Computed values

Within DFT (r2SCAN), Al<sub>3</sub>In<sub>3</sub>As<sub>2</sub>Sb<sub>4</sub> (#8) is found to have a formation energy of -0.28 eV per atom.
Within r2SCAN+D3(BJ), GaRh<sub>2</sub>CaSi (#107) is found to have a formation energy of -0.94 eV per atom.
Nb3Al2C (P4132) was studied in DFT (r2SCAN), where its formation energy equals -0.58 eV per atom.
Tl<sub>8</sub>Hg<sub>4</sub>TeSeO<sub>2</sub> (#12) was studied in MS0, where its formation energy equals -0.25 eV per atom.